Compound	Space group	Case	Theory	Remark	Result
Fe2PtPd	P2/m	Mo substituting for Fe (site 1 of 3), 1 in 16	MVS	doubtful	average DOS within approximately ±0.4 eV of the Fermi level 0.634 states/eV per atom; spin polarization ratio near the Fermi energy -48.99 %; total spin moment per cell 51.42 μ_B; maximum spin magnetic moment on a single atom 3.236 μ_B
Nb4V2CN5	P3m1	-	DFT (PBEsol)	-	average DOS within approximately ±0.4 eV of the Fermi level 0.359 states/eV per atom
Ca<sub>4</sub>Au<sub>3</sub>Sb	I4/mmm	neutral point defect V<sub>Au</sub> (14-fold site), 32-site supercell	r²SCAN+SOC	doubtful	average DOS within approximately ±0.4 eV of the Fermi level 0.429 states/eV per atom
SrFeCr2O8	P-3m1	neutral O vacancy (1-fold site), 36-atom cell	DFT (PBEsol)	-	average DOS within approximately ±0.4 eV of the Fermi level 0.353 states/eV per atom; spin polarization ratio near the Fermi energy -64.33 %; total spin moment per cell 12 μ_B; maximum spin magnetic moment on a single atom 3.177 μ_B
SrCuO<sub>2</sub>	Cmcm	-	MS1	-	average DOS within approximately ±0.4 eV of the Fermi level 0.161 states/eV per atom
T2-Ta<sub>5</sub>B<sub>2</sub>Si	I4/mcm	neutral point defect B<sub>Si</sub>, 32-site supercell	DFT (PBEsol)	-	average DOS within approximately ±0.4 eV of the Fermi level 0.396 states/eV per atom
NaLaCoWO<sub>6</sub>	P2<sub>1</sub>/m	neutral point defect V<sub>Co</sub>, 40-site supercell	DFT (PBEsol)	-	average DOS within approximately ±0.4 eV of the Fermi level 0.239 states/eV per atom; spin polarization ratio near the Fermi energy -67.68 %; total spin moment per cell 7 μ_B; maximum spin magnetic moment on a single atom 2.697 μ_B
Hf<sub>4</sub>NbCN<sub>4</sub>	R3m	-	HSE06 hybrid DFT	-	average DOS within approximately ±0.4 eV of the Fermi level 0.284 states/eV per atom
Ti<sub>2</sub>CF<sub>2</sub> MXene	-	neutral point defect F<sub>i</sub>, 35-site supercell	HSE03	-	average DOS within approximately ±0.4 eV of the Fermi level 0.249 states/eV per atom
TiGa<sub>6</sub>	P6<sub>3</sub>/mmc	point defect Nb<sub>Ti</sub>, 1 of 6 replaced	EV93	-	average DOS within approximately ±0.4 eV of the Fermi level 0.400 states/eV per atom
ScZr<sub>9</sub>In<sub>2</sub>	P4/mmm	point defect Cd<sub>In</sub>, 1 of 8 replaced	r2SCAN meta-GGA	-	average DOS within approximately ±0.4 eV of the Fermi level 1.035 states/eV per atom
AgSn<sub>2</sub>	I4/mmm	-	r2SCAN meta-GGA	-	average DOS within approximately ±0.4 eV of the Fermi level 0.379 states/eV per atom
NaBa3Nb2O9	P-3m1	N substituting for O (next to 2 Nb), 1 in 18	SG4	-	average DOS within approximately ±0.4 eV of the Fermi level 0.458 states/eV per atom
Pd4Ag3Cu	C2/m	Hg substituting for Ag (next to 4 Ag and 8 Pd), 1 in 12	r²SCAN+SOC	-	average DOS within approximately ±0.4 eV of the Fermi level 0.514 states/eV per atom
La<sub>7</sub>Pt<sub>28</sub>Al<sub>20</sub>Sn	R-3	-	r²SCAN-L	-	average DOS within approximately ±0.4 eV of the Fermi level 0.298 states/eV per atom
ZrIr<sub>2</sub>Pd	P4/mmm	-	DFT (PBEsol)	-	average DOS within approximately ±0.4 eV of the Fermi level 0.676 states/eV per atom